Computed values

| Compound | System | Functional | Remark | Result |
|---|---|---|---|---|
| silicon (001)-2x1 passivated with hydrogen except at the sites involved | reaction F* + H* → HF(g) (recombinative desorption) at facing atoms of two dimer rows (Si-F and Si-H), 2.36 nm² supercell | r²SCAN+rVV10 | this method missed its lab check on barriers | activation energy Ea 3.34 eV; E(TS) − E(adsorbed products) 0.02 eV; overall barrier Eb (biggest climb from any state to a downstream state, up to and including desorption) 3.37 eV |
| InN(000-1) with adsorbed H | reaction H(g) + H* → H2(g) (abstraction by a radical) at a surface N atom, three out of four top-layer atoms carry H, 1.30 nm² simulation cell | rev-vdW-DF2//r²SCAN+rVV10 | r2SCAN+rVV10 missed its lab check on barriers; a lower path may exist | activation energy from the adsorbed state 0.26 eV; transition state energy with respect to the isolated reactants 0.02 eV; reverse activation barrier measured from the adsorbed final state 0.17 eV; max(Ej − Ei) over all states i and later states j of the reaction path, including the desorbed state 0.26 eV |
| hydroxylated monoclinic HfO2(-111) surface with terminal and bridging OH densities of 2.3 and 2.3 nm⁻², respectively | reaction O-ZnEt* + H2O → O-Zn(OH)* + C2H6 (co-reactant's ligand exchange; following O-H* + ZnEt2 → O-ZnEt* + C2H6; the grafted Zn is bonded to one O and one OH of the surface), 1.31 nm² surface cell | r²SCAN+rVV10 | this method missed its lab check on barriers; a higher saddle may lie on the way | activation energy from the adsorbed state 1.02 eV; transition state energy with respect to the isolated reactants -0.36 eV; reverse activation barrier measured from the adsorbed final state 1.26 eV |
| α-cristobalite SiO2(101) with 4.9 single silanols per nm² | reaction O-Y(C5H5)2* + H2O → O-Y(C5H5)(OH)* + CpH (co-reactant's ligand exchange; following O-H* + YCp3 → O-Y(C5H5)2* + CpH; the grafted Y is bonded to one O and one OH of the surface), 1.63 nm² cell | r²SCAN+rVV10 | this method missed its lab check on barriers | activation energy from the adsorbed state 1.00 eV; ETS relative to the separated reactants -0.04 eV; E(TS) − E(adsorbed products) 0.29 eV |
| clean silicon (001) 2×1 surface under an equibiaxial in-plane strain of +3.0% | reaction In (second layer) + Si (top layer) → In (top layer) + Si (second layer) (direct exchange between the top two layers; the two bonded atoms swap places directly, with no adatom or vacancy to help), 2.51 nm² surface cell | rev-vdW-DF2//r²SCAN+rVV10 | not checked against measurements; a bare dimer is flat rather than buckled in some state; its electronic state is in doubt; on this stretched face a flat dimer may be lower | forward activation energy 0.86 eV; activation energy for the back reaction 1.55 eV |
| bare rutile TiO2(110) | reaction NH3 → NH2* + H* (dissociative adsorption), 1.15 nm² surface cell | ωB97M-V//r²SCAN+rVV10 | r2SCAN+rVV10 missed its lab check on barriers; sensitive to the slab's thickness | activation energy from the adsorbed state 0.83 eV; transition state energy with respect to the isolated reactants -0.59 eV; activation energy for the back reaction 0.16 eV |
| otherwise clean Si(001)-2×1, with its top layer of Ge | reaction SiHCl* → SiCl* + H* (decomposition of an adsorbed fragment; the group's H moves to a surface Ge atom that is two bonds from its site) bridging the two atoms of one dimer (Ge and Ge), 2.36 nm² cell | RPBE//r²SCAN+rVV10 | r2SCAN+rVV10 missed its lab check on barriers | activation energy Ea 1.04 eV; backward energy barrier 0.70 eV |
| clean InP(110) surface | etch step SOCl2(g) → 2 Cl (each on 1 In) + SO (on 1 In and 1 P) (SOCl2 breaking its S-Cl bond), 1.47 nm² surface cell | rev-vdW-DF2//r²SCAN+rVV10 | not checked against measurements; a lower path may exist | activation energy from the adsorbed state 0.00 eV; TS energy relative to separated reactants -0.52 eV; energy barrier for the back reaction 1.63 eV; maximum energy climb along the reaction path, from any state to a later one 0.00 eV |